Computed values

At the HSE06 level, Rb2AgBr3Cl (#38) shows a sizes of the largest moments within atomic spheres (Ag) of 0.32 μB, a sizes of the largest moments within atomic spheres (Br) of 0.14 μB and a sizes of the largest moments within atomic spheres (Cl) of 0.10 μB.
According to r2SCAN+U+rVV10, RbLi2MnCl6 (#1) has an electron mass (at 10° from a) of 3.4 m_e, an electron mass (at 20° from [01−1]) of 6.6 m_e and an electron mass (at 16° from [1−1−1]) of 22 m_e.
At the r2SCAN+rVV10 level, Au3ZrTe4 (#215) shows an electrons per atom (filled shells, Te 5p) of 4.3 and a band centre from the Fermi level (filled shells, Te 5p) of -2.78 eV.
At the r2SCAN+rVV10 level, Pd2AuTe4 (C2/m) shows an energy of formation of -0.2 eV/atom.
According to r2SCAN, SrMg2AuZn (#107) has an absorption of a small sphere in water (400 to 700 nm) of 25 μm²/μm³ and an absorption of a small sphere in water (700 to 1350 nm) of 4.0 μm²/μm³.
According to r2SCAN, Na2Pt3Ga (#166) has a states at the Fermi level of 0.34 per eV per atom.
At the r2SCAN+rVV10 level, chalcopyrite cadmium germanium arsenide shows a field gradient Vzz (As) of -17.0 ×10²¹ V/m², a field gradient's asymmetry (As) of 0.75, a quadrupole coupling size (As) of 128 MHz and a highest NQR line (As) of 69.5 MHz.
According to HSE06, CoV2S4 (#12) has a mean electron mass of 1.30 m_e.
At the r2SCAN level, NaLaCd2O4 (#139) shows an energy of formation of -2.0 eV/atom.
According to r2SCAN+rVV10, H2BOF3 (#14) has a mean Bader basin volume (H) of 1.3 Å³, a mean Bader basin volume (B) of 1.0 Å³, a mean Bader basin volume (O) of 15.3 Å³ and a mean Bader basin volume (F) of 14.9 Å³.
At the r2SCAN+rVV10 level, RbPbMgCl6 (P-31c) shows a quadrupole coupling size (Cl) of 19.7 MHz and a highest NQR line (Cl) of 10.7 MHz.
According to r2SCAN+rVV10, K2ThCl8 (#12) has a mean Bader basin volume (K) of 21.3 Å³, a mean Bader basin volume (Th) of 20.1 Å³ and a mean Bader basin volume (Cl) of 34.2 Å³.
At the r2SCAN shifted to the HSE06 gap level, Pb3Zr2TiO9 (#8) shows a refractive index at long wavelengths of 2.33, an electronic permittivity of 5.43, a refractive index at 589 nm of 2.41, a birefringence at long wavelengths of 0.040, a birefringence at 589 nm of 0.047 and a Abbe number of 22.
According to r2SCAN, Hf4SnAsN2 (P-6m2) has a resistivity times mean free path along worst axis of 43.3 ×10⁻¹⁶ Ω m².
According to r2SCAN, LaZn3Si2 (#12) has a nearest neighbours (Si–Si) of 2.37 Å, a nearest neighbours (Zn–Si) of 2.48 Å and a nearest neighbours (La–Zn) of 3.13 Å.
At the r2SCAN level, Y2MgSnO6 (R3) shows an electron density of states mass of 0.48 m_e, an effective density of conduction states at 300 K of 8.4e+18 per cm³, a distance to the next conduction band of 1.79 eV, a hole mass of 4.2 m_e, a hole density of states mass of 13 m_e and an effective density of valence states at 300 K of 1.1e+21 per cm³.